triclinic HfHg₂Br₆ in P1̄; HSE06; calculated band gap 3.1 eV
SrHgCd2GeS6 in Cc; HSE06; calculated band gap 2.8 eV